DFT results

- AgPdO2 [Pmmm]: LDA V/N 13.0 Å³ per atom
- Ga4AlAs2N3 [P1]: PET-OMat-S+D3(BJ) (machine-learned potential) vL (polycrystal) 6.143 km s⁻¹, isotropic aggregate VS 3.559 km s⁻¹, Debye temperature ΘD from the average sound velocity 477.0 K
- AgAuSn [F-43m]: HSE06 (remark: doubtful: it includes the strain energy of another functional's geometry) ΔHf -0.05 eV atom⁻¹
- Ba2TiOS3 [Immm], fixed Ba2HfOS3 cell: DD-PBE0 calculated energy gap 1.76 eV
- Au2Bi2O2SSe [P4mm]: rVV10 ΔHf -0.60 eV atom⁻¹
- Tl4SiGe3P4 [Cm]: PBEsol density of electronic states g(E) within roughly 0.4 eV on either side of the Fermi level 0.066 states/eV per atom, VRH shear modulus G 31.87 GPa, Young's modulus E in the Hill approximation 80.78 GPa, νH 0.267, vL (polycrystal) 3.936 km s⁻¹, isotropic aggregate VS 2.218 km s⁻¹
- CuAgGa2Br8 [C2]: r2SCAN+D3(BJ) lowest Γ-point phonon frequency excluding acoustic modes (imaginary reported as negative) 28.98 cm-1, average high-frequency dielectric constant 3.587, polarization-averaged long-wavelength refractive index 1.894
- KSbF6 [R-3]: SevenNet-0 (machine-learned potential) elastic stiffness constant C44 4.49 GPa, νH 0.374, vL (polycrystal) 2.246 km s⁻¹, isotropic aggregate VS 1.007 km s⁻¹, Debye temperature ΘD from the average sound velocity 133.0 K
- TaRuAs [F-43m]: PET-MAD-S 1.6+D3(BJ) (machine-learned potential) bulk modulus 200 GPa
- SiAs [I4mm]: GAM lowest Γ-point phonon frequency excluding acoustic modes (imaginary reported as negative) 233.8 cm-1
- HfSe [P-6m2], fixed TiSe cell: HSE06 calculated energy gap 0.00 eV
- ZrTiSi2 [P21/m]: HISS density of electronic states g(E) within roughly 0.2 eV on either side of the Fermi level 0.184 states/eV per atom
- Mo3C2P [R32]: PBEsol bulk modulus 306 GPa
- MgCd3Zn2Se6 [P1]: r2SCAN+rVV10 harmonic mean of the directional hole effective masses 0.298 m_0, energy of mixing ΔE_mix (reference states: Mg2ZnSe3 and Cd2ZnSe3, both in space group Cc) 0.847 meV per atom
- ordered CdS0.5Se0.5 [P-4m2], biaxially strained by +1.5% in the (110) plane: GW (G₀W₀@HSE06) calculated energy gap 1.91 eV
- La3Sc2P4As [Immm]: PBEsol ΔHf -1.43 eV atom⁻¹
- TiCoPtCu [F-43m]: PBEsol ΔHf -0.43 eV atom⁻¹
- Rb2CsKAg4Se4 [C2/m]: r2SCAN V/N 30.0 Å³ per atom
- ZnSiO3 [Amm2]: RPA@r2SCAN ΔHf -2.44 eV atom⁻¹ [observed: ZnSiO3 (phase not stated): formation enthalpy = -1260 kJ/mol (298 K)]
- Y2Ir2In [Immm]: PET-OMAD-S (machine-learned potential) ΔHf -0.75 eV atom⁻¹
- W2CrFe [Fm-3m]: PBEsol density of electronic states g(E) within roughly 0.2 eV on either side of the Fermi level 0.720 states/eV per atom, spin polarisation of the electronic states near the Fermi level 37.17 %, VRH shear modulus G 95.94 GPa, Young's modulus E in the Hill approximation 259.1 GPa, elastic stiffness constant C11 386.4 GPa, elastic stiffness constant C12 240.3 GPa
- Mn5Al [P4/mmm]: LAK (remark: doubtful: it includes the strain energy of another functional's geometry) ΔHf 0.19 eV atom⁻¹
- ZrTi2Si2 [P4/mbm]: r2SCAN V/N 16.3 Å³ per atom
- Al2NP [Cm], uniaxially strained by -3% along [100]: r2SCAN maximum first-shell P–neighbour separation r_max 2.354 Å, average lateral strain 0.670 %
- GaAl5Sb5As [Cm]: OFR2 ΔHf -0.24 eV atom⁻¹
- HfV2MoO6 [R3]: PET-OMat-S (machine-learned potential) V/N 11.9 Å³ per atom
- Mg2CoZn2In [C2/m]: HSE06 lowest Γ-point phonon frequency excluding acoustic modes (imaginary reported as negative) 48.03 cm-1
- Sr2CuZn [Amm2]: LDA (remark: doubtful: it includes the strain energy of another functional's geometry) ΔHf -0.09 eV atom⁻¹
- Sr2GaGe [Amm2]: PBEsol+SOC density of electronic states g(E) within roughly 0.2 eV on either side of the Fermi level 0.429 states/eV per atom, ⟨vF⟩ 3.271 10⁵ m/s
- Nowotny–Juza LiZnAs: PBEsol (remark: without LO-TO splitting) highest optical phonon frequency at Γ 333 cm-1
- PdAuAgIn [I-4m2]: TM V/N 17.0 Å³ per atom
- Ca2CuO4 [I4/mmm], fixed Sr2CuO4 cell: PBEsol+DMFT highest long-lived on-site d-electron moment in the paramagnetic (PM) phase 0.042 Bohr magnetons, instantaneous d-shell moment (maximum over sites) 0.919 Bohr magnetons, quasiparticle mass renormalization 1.091